formula; symmetry; system; functional; remark; result
reduced-density amorphous InGaZnO4 (ρ = 4.75 g cm⁻³); -; "O atom (bonded to 2 In and 1 Zn; 3.71 Å from the defect) at interstitial H (charge +1; as a hydroxyl; nearest metals Ga at 2.5 Å, In at 2.8 Å, In at 2.9 Å, In at 3.0 Å and In at 3.0 Å)"; LAK on r2SCAN geometries; "such values missed their lab check; a learned potential made the glass; includes a lasting rearrangement of the glass; the sign means little, as η is near 1"; nuclear quadrupole coupling constant C_Q of ¹⁷O -3.71 MHz
gaseous Al(MeCp)Me; -; name: methyl(methylcyclopentadienyl)aluminium; CCSD(T)//ωB97X-D3(BJ); not checked against measurements; "vertical ionization potential 5.99 eV; adiabatic ionisation energy 4.96 eV; E(neutral) − E(anion) with both at the neutral equilibrium geometry 0.39 eV; electron affinity (adiabatic, anion rearranged) 1.12 eV; VDE of the rearranged anion 2.04 eV"
amorphous TiO2 with 4.1 OH/nm²; -; "reaction O-[C4H12NSi]* + Hf(NMe2)4 → O-Hf(NMe2)3* + [C4H12NSi]NMe2* (Hf(NMe2)4 = tetrakis(dimethylamido)hafnium) at a full inhibitor layer of bis(dimethylamino)dimethylsilane (bound by SiMe2(NMe2)2 + H* → SiC4H12N* + C2H7N; 2.0 per nm²), less one molecule per cell,, 1.46 nm² of surface per supercell"; optB88-vdW//r2SCAN+rVV10; "not checked against measurements; from a constrained structure, not a true saddle; one patch of a glass that a learned potential made; the true top may be higher"; "apparent barrier (transition state vs. separated reactants) -0.35 eV; activation barrier from the adsorbed state 1.74 eV"
4H-SiC; P63mc; interstitial N next to interstitial O, 4H polytype, charge +2, spin 1/2, about Cs symmetry, nucleus: Si with 4 C at 1.85 to 1.90 Å, 2.77 Å from the atom with the most spin, mean of 2 alike; PBEsol on HSE06 geometries; the isotropic part lacks core polarization; "isotropic hyperfine interaction with the ²⁹Si nucleus -54.6 MHz; ²⁹Si anisotropic hyperfine parameter b (with A∥ = a + 2b) -7.20 MHz"
an isolated pair of neutral Si and Cd atoms; -; lowest electronic state found, relative to the separate atoms; scalar-relativistic PBE0; not checked against measurements; "interatomic potential energy U(r) at r = 1.8 Å 3.265 eV; interatomic potential energy U(r) at r = 2 Å 0.755 eV; interatomic potential energy U(r) at r = 2.2 Å -0.360 eV; interatomic potential energy U(r) at r = 2.4 Å -0.768 eV"
alpha-cristobalite SiO2 (101) surface carrying 4.9 × 10¹⁴ single silanols/cm²; -; gain peak (mostly the O-H stretch of hydrogen-bonded OH bonded to Si) in the infrared difference spectrum (after less before, reacting groups only, field normal to the surface, 20 cm-1 line width) of the step O-H* + SiMe2(NMe2)2 → O-SiMe2(NMe2)* + HNMe2, computational cell 1.6 nm² in area; r2SCAN+rVV10; "not checked against measurements; the product may have lower forms"; gain in integrated IR intensity per cell, taken as that of one line of matching height 1200 km/mol
polar orthorhombic (Pca21) Hf0.5Zr0.5O2 with Ce on 6.25% of the cation sites; -; (111) film at -3% biaxial strain, one quasi-random Hf15Zr15Ce2O64 cell, uniform polarization reversal through the tetragonal structure; DFT-r2SCAN; "the same calculation in r2SCAN+rVV10 missed its lab check; real films switch at far lower fields"; "intrinsic coercive field from the maximum slope of the switching path, forward 14.2 MV/cm; homogeneous-switching coercive field from the path's steepest slope, backward 7.2 MV/cm"
Hf placed in a single Ti vacancy 4.2 Å below the γ-TiAl(110) surface with Al termination; -; indices in the basis of the four-atom cell's lattice vectors; rev-vdW-DF2; -; "signed vertical distance of Hf above the clean slab's top atoms -4.12 angstrom; off-center displacement of Hf 0.03 angstrom; minimum Hf–Ti interatomic distance 2.84 angstrom; minimum Hf–Al interatomic distance 2.87 angstrom; partial charge on Hf from Bader analysis 0.33 e; maximum host-atom displacement 0.09 angstrom"
diamond-cubic Ge; Fd-3m; H–vacancy defect pair (H_{i}–Vac_{Ge}), defect charge -3, lattice constants taken from experiment; DFT-r2SCAN; -; average Bader charge of 2 Ge atoms 4.4 Å from the defect center -0.04 e
undercoordinated C atom with three Si neighbours near the interface of 4H-SiC/SiO2 on the polar faces of the 4H-SiC; -; 0.8 Å into the 4H-SiC from interface 2, the C face, (000-1), of 4H-SiC against SiO2, total charge 0, reaction: among the atoms of C• + HCl, a step that breaks Cl-H and forms Si-Cl and O-H; LC-ωPBE; "one path at one site in one model; not checked against measurements"; "ΔE_IS vs. DB⁰ + HCl(g) 0.34 eV; ΔE_FS vs. DB⁰ + HCl(g) 1.63 eV; ΔE(∞), reactants and products each at infinite separation 2.83 eV"
wurtzite ZnO; -; (0001) film at -2% biaxial strain, uniform polarization reversal through the layered hexagonal structure; DFT-r2SCAN; -; half the switched polarization along c 93.6 μC/cm²
anatase-phase TiO2 with 2 Ti replaced by Al and 2 O replaced by F in a cell of 8 formula units; -; lowest in energy of the arrangements tried, cell shape and volume relaxed, space group P2221, parent anatase cell axes with a ≤ b; PBEsol on r2SCAN+rVV10 geometries; not checked against measurements; "average oxygen Born charge along a -2.96 e; mean oxygen dynamical effective charge along the b axis -2.96 e; mean cc component of the Born effective charge tensor of O -2.28 e; average fluorine Born charge along a -1.25 e; mean fluorine dynamical effective charge along the b axis -1.25 e; mean cc component of the Born effective charge tensor of F -1.81 e"